crystal  system  theory  remark  result
the reaction Cu(hfac)(vtms)* → Cu(CF3C(O)CC(CF3)O)(vtms)* + H* on Al-terminated θ-CuAl2(001) precovered with 21.9 Cu per nm²  1.83 nm² cell, hfac: hexafluoroacetylacetonate, vtms: vinyltrimethylsilane, SiC5H12  rev-vdW-DF2  this method missed its lab check on clean surfaces' barriers; the surface itself rearranges; the layer rearranges into a lower form than its reference; it may split as it lands; counts from the reactant's rearranged layer; the top may be too high, as its layer is in a higher form than the reactant's; the layer is metastable  activation barrier relative to the adsorbed reactant 1.71 eV
surface reaction AlH3I* → AlH3* + I* over η2-CuAl(001) (Al/Cu termination, b < c < a setting)  -  r²SCAN+rVV10//rev-vdW-DF2  the same calculation in rev-vdW-DF2 missed its lab check  activation barrier relative to the adsorbed reactant 0.39 eV
H2O2* → OOH* + H* on Rh(111) with 2.5 nm⁻² of preadsorbed N,N'-dimethylacetamidinate  1.57 nm² cell, Me-amd: N,N'-dimethylacetamidinate  r²SCAN+rVV10//rev-vdW-DF2  the same calculation in rev-vdW-DF2 missed its lab check on clean surfaces' barriers; the slab's lower magnetic state isn't used; a reactant or product has no intact minimum  activation barrier relative to the adsorbed reactant 0.49 eV
the reaction Ru(EtCp)2* → Ru(cyclo[C(CHCH3)CHCHCHCH])(EtCp)* + H* on Al-terminated RuAl(100) precovered with 6.2 CH3 per nm²  1.61 nm² cell  rev-vdW-DF2  this method missed its lab check on clean surfaces' barriers  activation barrier relative to the adsorbed reactant 1.74 eV; transition-state energy referenced to the vapor-phase reactant 0.96 eV
HCHO* dissociation to CH2* + O* on N(CH3)2/Mo(110) with 4.5 N(CH3)2 species/nm²  1.12 nm² cell  r²SCAN+rVV10//rev-vdW-DF2  the same calculation in rev-vdW-DF2 missed its lab check on clean surfaces' barriers; the layer rearranges into a higher form than its reference, and a lower one may exist  activation barrier relative to the adsorbed reactant 0.82 eV; reverse Ea relative to isolated adsorbed products 2.64 eV; difference in gas-referenced transition-state energy between the covered and clean surfaces (covered − clean) 0.90 eV
the reaction AlH3(N(CH3)3)* → AlH2(N(CH3)3)* + H* on Al/Ni-terminated NiAl(110) precovered with 1.2 iPr-amd per nm²  1.64 nm² cell, iPr-amd: N,N'-diisopropylacetamidinate  RPBE//rev-vdW-DF2  -  activation barrier relative to the adsorbed reactant 0.36 eV; transition-state energy referenced to the vapor-phase reactant 0.06 eV
CoH(PF3)4* → CoH(PF3)3* + PF3* on the (100) face of CoSi, Co/Si-terminated, with 2.6 PF3 nm⁻² preadsorbed  1.56 nm² cell  rev-vdW-DF2  this method missed its lab check on clean surfaces' barriers; an earlier saddle may be higher  activation barrier relative to the adsorbed reactant 0.10 eV
the reaction CH3* → CH2* + H* on Si-terminated MnP-type RhSi(011) (axes b < a < c) precovered with 8.8 CH3 per nm²  1.58 nm² cell  rev-vdW-DF2  this method missed its lab check on clean surfaces' barriers; the layer rearranges into a lower form than its reference; the layer has a lower arrangement that the search missed; counts from the reactant's rearranged layer; the search may have missed a lower arrangement of the layer  activation barrier relative to the adsorbed reactant 0.75 eV
reaction SiH3CH3* → CH3* + SiH3* on Si-terminated CoSi2(111) precovered with 4.0 (Cp) per nm²  1.49 nm² cell  optB88-vdW//rev-vdW-DF2  the same calculation in rev-vdW-DF2 missed its lab check on clean surfaces' barriers; the layer has a lower arrangement that the search missed; the barrier may be too high, as the path starts above the reactants' lowest state; a structure isn't fully relaxed; the barrier may be too low, as DFT didn't follow the whole path  activation barrier relative to the adsorbed reactant 2.72 eV; transition-state energy referenced to the vapor-phase reactant 2.25 eV
the reaction Ru(cod)(CO)3* → Ru(cyclo[CCH2CH2CHCHCH2CH2CH])(CO)3* + H* on Ru(0001) precovered with 10.1 H per nm²  1.59 nm² cell, cod: 1,5-cyclooctadiene  RPBE//rev-vdW-DF2  a bond is so stretched that an adsorbate may be little more than its pieces; a ligand is bound by another atom than usual; the barrier may be far too high, as the path may not begin at the reactant's lowest pose; the search may have missed a lower arrangement of the layer; only an estimate, as no saddle converged  activation barrier relative to the adsorbed reactant 0.73 eV
the reaction COOH* → CO2* + H* on Ir(100)  -  r²SCAN+rVV10//rev-vdW-DF2  the same calculation in rev-vdW-DF2 missed its lab check  activation barrier relative to the adsorbed reactant 1.15 eV
elementary step *SiHI3 → *SiI3 + *H on tetragonal-phase MoSi2(110) with mixed Mo/Si termination  -  r²SCAN+rVV10//rev-vdW-DF2  the same calculation in rev-vdW-DF2 missed its lab check; it probably has a faster way to split  activation barrier relative to the adsorbed reactant 0.66 eV; transition-state energy referenced to the vapor-phase reactant -2.33 eV